4H-SiC (P63mc), Ba on C's site, 4H polytype, hexagonal (h) C site, charge +2, 2 unpaired electrons, no free-carrier scattering, 1e20 defects/cm³, averaged over directions by HSE06 (partly with r²SCAN force constants) + T-matrix and Boltzmann transport (remark: the same calculation in r2SCAN missed its lab check on dopants that give free carriers; the defect's scattering is probably a little low; leaves out scattering by the defect's spin or reorientation; from a small supercell, whose images affect the defect strongly) -> lattice thermal conductivity at 200 K 178 W/(m K), lattice thermal conductivity at 400 K 111 W/(m K), lattice thermal conductivity at 600 K 84.1 W/(m K)
α-Al2O3 (R-3c), C on Al's site, charge -1, no free-carrier scattering, 1e20 defects/cm³, averaged over directions by HSE06 (partly with r²SCAN force constants) + T-matrix and Boltzmann transport (remark: the same calculation in r2SCAN missed its lab check on dopants that give free carriers; the defect's scattering is probably a little low) -> lattice thermal conductivity at 200 K 47.0 W/(m K), lattice thermal conductivity at 400 K 21.0 W/(m K), lattice thermal conductivity at 600 K 14.3 W/(m K)
zinc blende Ge$_{0.5}$Si$_{0.5}$, chromium interstitial, ordered structure, charge state +1, 5 unpaired electrons, free-carrier scattering neglected, defect concentration 1 × 10²⁰ cm⁻³ by PBEsol (partly with r²SCAN force constants) + T-matrix and Boltzmann transport (remark: the same calculation in r2SCAN missed its lab check on dopants that give free carriers; leaves out scattering by the defect's spin or reorientation; the real, disordered material conducts heat much less well) -> lattice thermal conductivity at 200 K 78.0 W/(m K), lattice thermal conductivity at 400 K 43.0 W/(m K), lattice thermal conductivity at 600 K 30.7 W/(m K)
zinc blende InP, sodium interstitial, [defect] = 1×10²⁰ cm⁻³, q = +1, ignoring scattering from mobile carriers by r²SCAN + T-matrix and Boltzmann transport (remark: this method missed its lab check on dopants that give free carriers; the defect's scattering is probably a little low) -> lattice thermal conductivity at 200 K 49.7 W/(m K), lattice thermal conductivity at 400 K 26.4 W/(m K), lattice thermal conductivity at 600 K 17.3 W/(m K)